Computed values

- CaVO3 (space group P-1), (110) surface, ending in O over O and Ca, from the bulk band edges: r²SCAN+U ionization energy 4.05 eV
- CdHgTe2 (space group Cm), vacancy on the cadmium sublattice (VCd), site 2a at 0.75 0 0.25: r²SCAN+rVV10 with HSE06 band edges transition level ε(0/2-) measured from the VBM 0.22 eV, transition level ε(0/2-) measured down from the CBM 0.51 eV